First-principles data

1. α-quartz silicon dioxide (space group P3_221), Fe_Si, total magnetization (μB): 3 for q = +1, 4 for q = 0: HISS (remark: such barriers missed their lab check, and real ones can be far lower) Eb,p (classical, CC diagram, q = 0 before capture) 0.03 eV, hole capture barrier from Marcus theory (initial charge state 0) 0.04 eV